When Ni₂Te in Cmcm is calculated with PBEsol+DMFT, the highest long-lived on-site d-electron moment in the paramagnetic (PM) phase is 0.157 μB, the highest instantaneous on-site magnetic moment of the d electrons is 1.009 μB and the quasiparticle mass renormalisation is 1.565.

We ran WC on SiO2 in Cc (+1.5% biaxial strain in the (001) plane) and found that its calculated bandgap energy is 5.7 eV. In the lab, unstrained SiO2 (phase not stated) shows a band gap of 9.0 eV (indirect).